DFT results

Crystal	System	Functional	Remark	Result
amorphous HfO2 with 6.7 OH/nm²	reaction O-H* + HfCp(NMe2)3 → O-Hf(C5H5)(NMe2)2* + HNMe2 (HfCp(NMe2)3 = (cyclopentadienyl)tris(dimethylamido)hafnium) at a full inhibitor layer of acetylacetone (enol) (bound by Hacac + OH* → C5H7O2* + H2O; 3.3 per nm²), 1.19 nm² cell	ωB97M-V//r2SCAN+rVV10	not checked against measurements; a surface atom is drawn up, over an unknown barrier; one patch of a glass that a learned potential made	reaction energy (from the separated reactants to the adsorbed products) 0.54 eV; reaction energy (from the separated reactants to the separated products) 0.79 eV
*SiH3N(CH3)2 → *SiH2N(CH3)2 + *H over Mo(111)	-	r2SCAN+rVV10//rev-vdW-DF2	not checked against measurements	reaction energy (each species adsorbed separately) -1.81 eV
the reaction cyclo[CH(O)CHCHCHCH]* → (Cp)* + O* on Ru(10-11)	-	optB88-vdW//rev-vdW-DF2	not checked against measurements	reaction energy (each species adsorbed separately) -1.15 eV
elementary step SiClI* → SiI* + Cl* at the Co/Si-terminated (100) surface of CoSi	-	r2SCAN+rVV10//rev-vdW-DF2	not checked against measurements; the slab's lower magnetic state isn't used	reaction energy (each species adsorbed separately) -0.06 eV
bare W(110) slab	reaction HfCl4 → HfCl3* + Cl* at a full inhibitor layer of dichlorodimethylsilane (bound by SiMe2Cl2 → SiC2H6* + 2 Cl*; 2.0 per nm²), less one molecule per cell,, 1.48 nm² cell	rev-vdW-DF2//r2SCAN+rVV10	not checked against measurements; the inhibitors move aside, over an unknown barrier	reaction energy (from the separated reactants to the adsorbed products) -2.47 eV
amorphous SiO2 with 4.1 OH/nm²	reaction OH* + BuSH → SBu* + H2O (BuSH = butanethiol), 1.45 nm² cell	r2SCAN+rVV10	not checked against measurements; one patch of a glass that a learned potential made; the slab has a lower form	reaction energy (from the separated reactants to the adsorbed products) 0.14 eV; reaction energy (from the separated reactants to the separated products) 0.34 eV; desorption energy of the gaseous product 0.20 eV
hydroxylated (-111) surface of monoclinic ZrO2, with 4.5 bridging OH groups per nm²	reaction [C4H9O]* + Ru(tmm)(CO)3 → [C4H9O]Ru(tmm)(CO)2* + CO (Ru(tmm)(CO)3 = tricarbonyl(trimethylenemethane)ruthenium) at a full inhibitor layer of butanal (bound by butanal + H* → C4H9O*; 3.0 per nm²), less one molecule per cell,, 1.33 nm² cell	rev-vdW-DF2//r2SCAN+rVV10	not checked against measurements; the separated products may be too high	reaction energy (from the separated reactants to the separated products) 1.30 eV
the reaction CH2CHCHCCHCH* → CHCHCCHCH* + CH2* on Cu(111)	-	rev-vdW-DF2	not checked against measurements	reaction energy (each species adsorbed separately) 1.39 eV
reaction Ir(cod)* + O* → Ir* + cyclo[CH(O)CH2CH2CHCHCH2CH2CH]* on Ir(211)	cod: 1,5-cyclooctadiene	r2SCAN+rVV10//rev-vdW-DF2	this method puts whole depositions too far uphill	reaction energy (each species adsorbed separately) 1.13 eV
the reaction H2* → 2 H* on Al/Ni-terminated NiAl(110) precovered with 8.5 Cl per nm²	0.94 nm² cell	optB88-vdW//rev-vdW-DF2	not checked against measurements	reaction energy (each species adsorbed separately) 0.59 eV
Si(100)-(2×1), with one H on each dimer atom	reaction Ru(dmbd)(CO)3 → Ru(dmbd)(CO)2* + CO (Ru(dmbd)(CO)3 = tricarbonyl(2,3-dimethylbutadiene)ruthenium), 1.18 nm² cell	ωB97M-V//r2SCAN+rVV10	not checked against measurements	reaction energy (from the separated reactants to the adsorbed products) -0.13 eV; reaction energy (from the separated reactants to the separated products) 0.11 eV; desorption energy of the gaseous product 0.24 eV
reaction AlCl3* + CoCl2* → AlCl4* + CoCl* on the Al/Co-terminated CoAl(110) surface	-	optB88-vdW//rev-vdW-DF2	this method puts whole depositions too far uphill; a bond is so stretched that an adsorbate may be little more than its pieces; the program warned about an electronic state	reaction energy (each species adsorbed separately) -0.54 eV
elementary step CH3C(CH2)NC* → CH3C(CH)NC* + H* at the Ni/Si-terminated (111) surface of NiSi	-	RPBE//rev-vdW-DF2	not checked against measurements; the surface itself rearranges	reaction energy (each species adsorbed separately) 0.13 eV
reaction Rh(hfac)* + H* → Rh* + Hhfac* on Rh(111)	Hhfac: hexafluoroacetylacetone (enol), hfac: hexafluoroacetylacetonate	r2SCAN+rVV10//rev-vdW-DF2	this method puts whole depositions too far uphill; the slab's lower magnetic state isn't used	reaction energy (each species adsorbed separately) 0.17 eV
MoOCl4* + SiH3* -> MoOCl3* + SiH3Cl* on Si-terminated Mo5Si3 (110)	-	RPBE//rev-vdW-DF2	this method puts whole depositions too far uphill; a bond is so stretched that an adsorbate may be little more than its pieces	reaction energy (each species adsorbed separately) -0.50 eV
reaction Co(Cp)* → Co* + (Cp)* on Si-terminated CoSi2(111) precovered with 16.1 Si per nm²	1.12 nm² cell	optB88-vdW//rev-vdW-DF2	this method puts whole depositions too far uphill	reaction energy (each species adsorbed separately) 1.11 eV
Al(C2H5)3Br* → Al(C2H5)2Br* + C2H5* on Al/Sc-terminated Al3Sc(111)	-	RPBE//rev-vdW-DF2	this method puts whole depositions too far uphill	reaction energy (each species adsorbed separately) -0.36 eV
pristine TiN(100)	reaction EtSH → SEt* + H* (by S-H scission, with the H going to the surface's N; EtSH = ethanethiol), 1.16 nm² cell	rev-vdW-DF2//r2SCAN+rVV10	not checked against measurements	reaction energy (from the separated reactants to the adsorbed products) -0.70 eV
amorphous Si3N4 with 4.3 NH2 and 4.3 NH per nm²	reaction [CHO2]* + Ru(EtCp)2 → EtCp* + [CHO2]Ru(EtCp) (Ru(EtCp)2 = bis(ethylcyclopentadienyl)ruthenium) at a full inhibitor layer of HCOOH (bound by HCOOH + NH2* → CHO2* + NH3; 4.3 per nm²), less one molecule per cell,, 1.16 nm² cell	rev-vdW-DF2//r2SCAN+rVV10	not checked against measurements; its edge-sharing tetrahedra may be unusually reactive; one patch of a glass that a learned potential made; the slab has a lower form	reaction energy (from the separated reactants to the adsorbed products) 2.21 eV; reaction energy (from the separated reactants to the separated products) 2.63 eV
reaction SiH2CH3* → CH3* + SiH2* on Ni-terminated δ-Ni2Si(100) (axes b < a < c)	-	rev-vdW-DF2	not checked against measurements	reaction energy (each species adsorbed separately) 0.79 eV
the reaction Al(C2H5)2* + IrF6* → Al(C2H5)2F* + IrF5* on Al/Ir-terminated IrAl(110)	-	r2SCAN+rVV10//rev-vdW-DF2	this method puts whole depositions too far uphill; the surface itself rearranges	reaction energy (each species adsorbed separately) -2.92 eV
reaction Co(Me-amd)2* → Co(CH3NC(CH3)NCH2)(Me-amd)* + H* on Co(0001)	Me-amd: N,N'-dimethylacetamidinate	RPBE//rev-vdW-DF2	this method puts whole depositions too far uphill	reaction energy (each species adsorbed separately) 0.32 eV
amorphous TiO2 with 4.1 OH/nm²	reaction O-H* + Ru(C6H6)(chd) → O-Ru(chd)(C6H6·H)* (Ru(C6H6)(chd) = (benzene)(1,3-cyclohexadiene)ruthenium), 1.46 nm² cell	optB88-vdW//r2SCAN+rVV10	not checked against measurements; one patch of a glass that a learned potential made	reaction energy (from the separated reactants to the adsorbed products, with the surface annealed) -1.20 eV
decomposition of adsorbed MoO2(NH)Br to adsorbed MoO2Br and NH over the Mo/N-terminated (001) surface of β-Mo2N	-	RPBE//rev-vdW-DF2	this method puts whole depositions too far uphill; the program warned about an electronic state	reaction energy (each species adsorbed separately) 0.11 eV